Ag4AlIn3Mg2Sr2 in Cm
functional: PBEsol
longitudinal acoustic velocity (polycrystalline average): 3.725 km/s
polycrystalline shear wave velocity: 1.996 km/s
θ_D from elastic constants: 231.5 K

Pt2SSe4TaTe in Cm
functional: rVV10
longitudinal acoustic velocity (polycrystalline average): 3.006 km/s
polycrystalline shear wave velocity: 1.685 km/s
θ_D from elastic constants: 195.9 K

Ba2AlAsO6 in Fm-3m
functional: SevenNet-0 (machine-learned potential)
longitudinal acoustic velocity (polycrystalline average): 5.884 km/s
polycrystalline shear wave velocity: 2.699 km/s
θ_D from elastic constants: 390.7 K

Hf2TiFe6Sn3 in Immm
functional: PBEsol
longitudinal acoustic velocity (polycrystalline average): 5.733 km/s
polycrystalline shear wave velocity: 3.288 km/s
θ_D from elastic constants: 451.0 K

Ag3GaLa in Cm
functional: PBEsol
longitudinal acoustic velocity (polycrystalline average): 3.367 km/s
polycrystalline shear wave velocity: 1.269 km/s
θ_D from elastic constants: 156.5 K

GaIrLiNb in F-43m
functional: PET-MAD-S 1.6+D3(BJ) (machine-learned potential)
longitudinal acoustic velocity (polycrystalline average): 5.241 km/s
polycrystalline shear wave velocity: 2.757 km/s
θ_D from elastic constants: 378.4 K

Cu3Rh in Pmm2
functional: PBEsol
longitudinal acoustic velocity (polycrystalline average): 5.109 km/s
polycrystalline shear wave velocity: 2.284 km/s
θ_D from elastic constants: 334.6 K

AsIr4Sb3Te4 in Cm
functional: PBEsol
longitudinal acoustic velocity (polycrystalline average): 4.652 km/s
polycrystalline shear wave velocity: 2.618 km/s
θ_D from elastic constants: 308.6 K

Pd4Cu2InSn in Cmmm
functional: HSE06
longitudinal acoustic velocity (polycrystalline average): 4.497 km/s
polycrystalline shear wave velocity: 2.177 km/s
θ_D from elastic constants: 293.0 K

Al4Co6NbTa in I4/mmm
functional: PBEsol
longitudinal acoustic velocity (polycrystalline average): 6.534 km/s
polycrystalline shear wave velocity: 3.676 km/s
θ_D from elastic constants: 531.2 K

Cu4PtTi in F-43m
functional: EAM (force field)
longitudinal acoustic velocity (polycrystalline average): 4.858 km/s
polycrystalline shear wave velocity: 2.484 km/s
θ_D from elastic constants: 354.6 K

AgCaGaLa in F-43m
functional: PET-OMat-S (machine-learned potential)
longitudinal acoustic velocity (polycrystalline average): 3.657 km/s
polycrystalline shear wave velocity: 1.964 km/s
θ_D from elastic constants: 219.1 K

Ag2AuLa2Pd4Pt3 in Pm
functional: PBEsol
longitudinal acoustic velocity (polycrystalline average): 4.187 km/s
polycrystalline shear wave velocity: 2.089 km/s
θ_D from elastic constants: 265.6 K

Cs2Zn2AsP in C2/m
functional: PBEsol
longitudinal acoustic velocity (polycrystalline average): 3.731 km/s
polycrystalline shear wave velocity: 2.223 km/s
θ_D from elastic constants: 239.7 K

GeLiOsTa in F-43m
functional: PET-OMat-S+D3(BJ) (machine-learned potential)
longitudinal acoustic velocity (polycrystalline average): 4.948 km/s
polycrystalline shear wave velocity: 2.664 km/s
θ_D from elastic constants: 366.3 K

inverse perovskite AlNSc3
functional: PET-OMAD-S (machine-learned potential)
longitudinal acoustic velocity (polycrystalline average): 7.931 km/s
polycrystalline shear wave velocity: 4.895 km/s
θ_D from elastic constants: 628.5 K

Cu4InLa in F-43m
functional: SevenNet-0 (machine-learned potential)
longitudinal acoustic velocity (polycrystalline average): 3.827 km/s
polycrystalline shear wave velocity: 1.485 km/s
θ_D from elastic constants: 195.5 K

N6Ti2Y3Zr in C2/m
functional: PBEsol
longitudinal acoustic velocity (polycrystalline average): 8.288 km/s
polycrystalline shear wave velocity: 4.996 km/s
θ_D from elastic constants: 719.3 K

Ge3SiTi4Zr4 in I4mm
functional: PBEsol
longitudinal acoustic velocity (polycrystalline average): 5.911 km/s
polycrystalline shear wave velocity: 3.127 km/s
θ_D from elastic constants: 400.7 K

InLiPtZr in F-43m
functional: MACE-MPA-0 (machine-learned potential)
longitudinal acoustic velocity (polycrystalline average): 4.642 km/s
polycrystalline shear wave velocity: 2.497 km/s
θ_D from elastic constants: 320.1 K

AlCaGaTe4 in Ama2
functional: PBEsol
longitudinal acoustic velocity (polycrystalline average): 3.220 km/s
polycrystalline shear wave velocity: 1.835 km/s
θ_D from elastic constants: 194.8 K

half-Heusler YNiBi in F-43m
functional: PET-OMAD-S (machine-learned potential)
longitudinal acoustic velocity (polycrystalline average): 4.179 km/s
polycrystalline shear wave velocity: 2.424 km/s
θ_D from elastic constants: 286.9 K

Co3Ga2Ge in Cmmm
functional: PBEsol
longitudinal acoustic velocity (polycrystalline average): 5.557 km/s
polycrystalline shear wave velocity: 2.769 km/s
θ_D from elastic constants: 408.7 K

Br3Ca3Sb in Pm-3m
functional: PET-MAD-S 1.6 (machine-learned potential)
longitudinal acoustic velocity (polycrystalline average): 4.144 km/s
polycrystalline shear wave velocity: 2.500 km/s
θ_D from elastic constants: 258.1 K

Cl4CoF2Sn in P-1
functional: PBEsol
longitudinal acoustic velocity (polycrystalline average): 4.011 km/s
polycrystalline shear wave velocity: 2.410 km/s
θ_D from elastic constants: 291.8 K

Au2Sr in Fd-3m
functional: PET-MAD-S 1.6 (machine-learned potential)
longitudinal acoustic velocity (polycrystalline average): 2.720 km/s
polycrystalline shear wave velocity: 1.077 km/s
θ_D from elastic constants: 128.0 K

Al4ScTa in F-43m
functional: PET-MAD-S 1.6 (machine-learned potential)
longitudinal acoustic velocity (polycrystalline average): 6.794 km/s
polycrystalline shear wave velocity: 4.171 km/s
θ_D from elastic constants: 539.4 K

ScHf2Zr2 in C2/m
functional: PBEsol
longitudinal acoustic velocity (polycrystalline average): 4.023 km/s
polycrystalline shear wave velocity: 2.093 km/s
θ_D from elastic constants: 248.9 K

B4VZr in Immm
functional: PBEsol
longitudinal acoustic velocity (polycrystalline average): 10.00 km/s
polycrystalline shear wave velocity: 6.374 km/s
θ_D from elastic constants: 1004 K

C8La3Y in Immm
functional: HSE06
longitudinal acoustic velocity (polycrystalline average): 5.523 km/s
polycrystalline shear wave velocity: 2.830 km/s
θ_D from elastic constants: 373.0 K

CaNiAg in Imma
functional: PBEsol
longitudinal acoustic velocity (polycrystalline average): 4.519 km/s
polycrystalline shear wave velocity: 2.343 km/s
θ_D from elastic constants: 299.1 K

GdIr in P63/mmc
functional: PBEsol
longitudinal acoustic velocity (polycrystalline average): 3.449 km/s
polycrystalline shear wave velocity: 1.582 km/s
θ_D from elastic constants: 188.3 K